compound & system & functional & relative energy vs. the P3m1 polymorph [meV per atom] \\
\hline
wurtzite silicon carbide & hexagonal wurtzite as starting point & PET-OMAD-S (machine-learned potential) & 4.63 \\